Simulation summary

We ran WC on B2 HgLa (ε_biax = +1.5% in the (001) plane) and found that its DOS near E_F (about ±0.2 eV) is 1.450 states/eV per atom and its average band velocity magnitude at E_F is 3.138 10⁵ m/s.
When osbornite (TiN) is calculated with r²SCAN, the DOS near E_F (about ±0.2 eV) is 0.411 states/eV per atom and the average band velocity magnitude at E_F is 7.248 10⁵ m/s.
When GeSe (space group P63/mmc) is calculated with rev-vdW-DF2, the DOS near E_F (about ±0.2 eV) is 0.144 states/eV per atom and the total energy with respect to the NaCl-type structure is 71.99 meV/atom.
We ran LDA (VWN) on Sn₂WZrS₄ (space group P6̄m2, hexagonal) (ε_biax = +2.25% in the (0001) plane) and found that its DOS near E_F (about ±0.2 eV) is 0.369 states/eV per atom.
When SnCd₂MgO₄ (space group P3m1, trigonal) (using the MgCd₂ZnO₄ cell parameters) is calculated with r²SCAN, the DOS near E_F (about ±0.2 eV) is 0.122 states/eV per atom.
When D022 Pd₃Nb (+2.4% (100) biaxial strain, out-of-plane dimension fixed) is calculated with GGA-PBEsol, the DOS near E_F (about ±0.2 eV) is 0.492 states/eV per atom, the average band velocity magnitude at E_F is 4.404 10⁵ m/s, the strain energy per atom is 23.74 meV/atom and the half-trace of the in-plane stress tensor (compression negative) is 10.35 GPa.
When B2 AgSc is calculated with GGA-PBEsol, the DOS near E_F (about ±0.2 eV) is 0.826 states/eV per atom, the average band velocity magnitude at E_F is 4.466 10⁵ m/s and the melting point is 1512 K. Experiment gives it a melting point of 1503 K (B2).
When GeSi₃C (space group R3m, rhombohedral) is calculated with GFN1-xTB (tight binding), the DOS near E_F (about ±0.2 eV) is 0.083 states/eV per atom, the Voigt–Reuss–Hill shear modulus is 37.89 GPa, the Hill-averaged Young's modulus is 100.4 GPa, the C11 is 131.1 GPa, the C12 is 77.50 GPa and the C13 is 59.86 GPa.
We ran GGA-PBE on VTiO₄ (space group I4̄m2, tetragonal) (+1% strain applied along the [001] axis) and found that its DOS near E_F (about ±0.2 eV) is 0.552 states/eV per atom, its spin polarization around the Fermi energy is 96.09 %, its maximum spin magnetic moment on a single atom is 0.797 μB, its strain energy per atom is 0.337 meV/atom and its uniaxial stress (+ tensile, − compressive) is 0.896 GPa.
When D022 VNi3 (space group I4/mmm) is calculated with r²SCAN, the DOS near E_F (about ±0.2 eV) is 0.617 states/eV per atom and the average band velocity magnitude at E_F is 2.914 10⁵ m/s.
When Sb4AlP2As3 (space group I-4m2) is calculated with LDA, the DOS near E_F (about ±0.2 eV) is 0.389 states/eV per atom.
We ran revPBE on Ru₄NbTa₂Ti (space group Cmmm, orthorhombic) and found that its DOS near E_F (about ±0.2 eV) is 0.917 states/eV per atom.
When Sn₂CuAg₂Ni₃ (space group Pmm2, orthorhombic) (ε_biax = +3% in the (001) plane) is calculated with LAK, the DOS near E_F (about ±0.2 eV) is 0.454 states/eV per atom.
We ran GGA-PBEsol on In₅N₂P₃ (space group Cm, monoclinic) (remark: doubtful: it relaxed to a cell whose proportions differ from the given one's by over 8%) and found that its DOS near E_F (about ±0.2 eV) is 0.096 states/eV per atom.
We ran GGA-PBEsol on RuPd2NiGe4 (space group Pm) and found that its DOS near E_F (about ±0.2 eV) is 0.308 states/eV per atom.
We ran RPBE on FeCr₃Si₄ (space group R3, rhombohedral) (ε_biax = +3.6% in the (0001) plane) and found that its DOS near E_F (about ±0.2 eV) is 0.783 states/eV per atom, its spin polarization around the Fermi energy is -5.35 % and its maximum spin magnetic moment on a single atom is 0.978 μB.
We ran LAK on LaRu3Si2 (space group P6/mmm) and found that its DOS near E_F (about ±0.2 eV) is 0.772 states/eV per atom.
We ran r²SCAN on FeRuBi₂O₆ (space group Pmm2, orthorhombic) (remark: doubtful) and found that its DOS near E_F (about ±0.2 eV) is 0.337 states/eV per atom, its spin polarization around the Fermi energy is -65.84 % and its maximum spin magnetic moment on a single atom is 3.778 μB.
We ran SCAN on Sn₄C₃Ge (space group Pmm2, orthorhombic) and found that its DOS near E_F (about ±0.2 eV) is 0.202 states/eV per atom.
We ran SCAN on fcc Cu and found that its DOS near E_F (about ±0.2 eV) is 0.285 states/eV per atom and its average band velocity magnitude at E_F is 11.45 10⁵ m/s.
We ran GGA-PBEsol on K4Cd2CS2 (space group P4/mmm) (at 1.5 GPa) and found that its DOS near E_F (about ±0.2 eV) is 0.475 states/eV per atom.
We ran WC on Co2GaAl (space group P4/mmm) (+1.6% biaxial strain in the (100) plane) and found that its DOS near E_F (about ±0.2 eV) is 0.565 states/eV per atom and its average band velocity magnitude at E_F is 2.518 10⁵ m/s.
When WVO₅ (space group I4mm, tetragonal) (using the HfWO₅ cell parameters) is calculated with GGA-PBE, the DOS near E_F (about ±0.2 eV) is 0.348 states/eV per atom, the spin polarization around the Fermi energy is 91.81 % and the maximum spin magnetic moment on a single atom is 1.058 μB.
We ran LDA on NiPtFe₆ (space group P4/mmm, tetragonal) and found that its DOS near E_F (about ±0.2 eV) is 1.250 states/eV per atom, its spin polarization around the Fermi energy is -38.41 % and its maximum spin magnetic moment on a single atom is 2.586 μB.